Calculated properties

| crystal | space group | case | method | remark | result | expt. |
|---|---|---|---|---|---|---|
| BaB2S6 | Cmce | - | r²SCAN | - | formation energy per atom -0.90 eV atom⁻¹ | - |
| beta-YF3-type SmF3 | - | - | r²SCAN | 4f levels left out | distance to the convex hull 0.0 meV/atom; crystallographic density Dx 6.74 g/cm³ | density 6.64 g/cm³ (YF3 type, phase obtained by shock compression) |
| Cs2Pt | P63/mmc | - | r2SCAN + SOC | The undoped crystal's own electrons and holes change the coefficient by 10 μV/K or more up to 10¹⁸ per cm³ at 900 K, and the second set's often at heavier doping and lower temperature too. Those values hang on the gap, and on giving electrons and holes the same relaxation time. HSE06 gives these bands a gap of 2.17 eV; The holes are so heavy that they may hop rather than move in bands, which the calculation assumes | intrinsic electron or hole concentration at 900 K 9.4e+16 cm⁻³ | - |
| SrGeF6 | R-3 | mobile electrons | r2SCAN + SOC | - | maximum S²σ/τ at room temperature 3.3 ×10¹⁰ W/(m K² s); maximum S²σ/τ at 600 K 9.1 ×10¹⁰ W/(m K² s); maximum S²σ/τ at 900 K 16 ×10¹⁰ W/(m K² s) | - |
| BaMgAs2 | Fmm2 | mobile electrons | r2SCAN + SOC | The undoped crystal's own electrons and holes change the coefficient by 10 μV/K or more up to 10¹⁹ per cm³ at 300 K, up to 10¹⁹ at 600 K and up to 10²⁰ at 900 K, and the second set's often at heavier doping and lower temperature too. Those values hang on the gap, and on giving electrons and holes the same relaxation time. r2SCAN usually makes a gap too narrow. HSE06 gives these bands a gap of 0.12 eV | maximum S²σ/τ at room temperature 11 ×10¹⁰ W/(m K² s); maximum S²σ/τ at 600 K 22 ×10¹⁰ W/(m K² s); maximum S²σ/τ at 900 K 40 ×10¹⁰ W/(m K² s) | - |
| Ba2SiTe4 | P21/m | - | r2SCAN+rVV10 | - | vibrational free energy at 50 K 19 meV/atom; vibrational free energy at 100 K 10 meV/atom; vibrational free energy at 200 K -22 meV/atom; vibrational free energy at 298 K -66 meV/atom; vibrational free energy at 600 K -245 meV/atom; vibrational free energy at 1000 K -541 meV/atom | - |
| MgNiP2O7 | P-1 | at 300 K | r2SCAN+U | - | size of cubic forces relative to harmonic forces in per cent for classical thermal motion 13; 100 × τ_4ph⁻¹/τ_total⁻¹ for heat-carrying modes 11; coherence contribution to lattice thermal conductivity in percent 8 | - |
| KYGeS4 | P21 | T/K = 300 | r2SCAN+rVV10 | - | κph ∥ a 1.6 W m-1 K-1; κph ∥ b 1.4 W m-1 K-1; c-axis lattice thermal conductivity 0.70 W m-1 K-1 | - |
| LaYZn2As2O2 | P4mm | mobile electrons | r2SCAN + SOC | - | maximum S²σ/τ at room temperature for abs(S) ≥ 100 μV/K 3.2 ×10¹⁰ W/(m K² s); maximum S²σ/τ at 600 K for abs(S) ≥ 100 μV/K 12 ×10¹⁰ W/(m K² s); maximum S²σ/τ at 900 K for abs(S) ≥ 100 μV/K 47 ×10¹⁰ W/(m K² s) | - |
| Si2Se | Cmcm | - | r2SCAN + SOC | The undoped crystal's own electrons and holes change the coefficient by 10 μV/K or more up to 10¹⁹ per cm³ at 300 K, up to 10²⁰ at 600 K and up to 10²⁰ at 900 K, and the second set's often at heavier doping and lower temperature too. Those values, of which some even have their sign reversed, hang on the gap, and on giving electrons and holes the same relaxation time. r2SCAN usually makes a gap too narrow. HSE06 gives these bands a gap of 0.50 eV | intrinsic electron or hole concentration at room temperature 3.3e+18 cm⁻³; intrinsic electron or hole concentration at 600 K 1.6e+19 cm⁻³; intrinsic electron or hole concentration at 900 K 3.5e+19 cm⁻³ | - |
| Sc6WO12 | R-3 | - | r²SCAN | - | thermal pressure coefficient along the a axis at room temperature 3.6 MPa/K; thermal pressure coefficient along the b axis at room temperature 3.6 MPa/K; c-axis thermal pressure coefficient at room temperature 4.2 MPa/K | - |
| InAl3As4 | P-43m | - | r²SCAN | - | ε_inf 8.98; ε_ion 2.22; optical refractive index 3.00; birefringence 0.000; normal-incidence reflectivity from ε∞ 0.250; electronic dipole polarizability 33.5 Å³ per formula unit | - |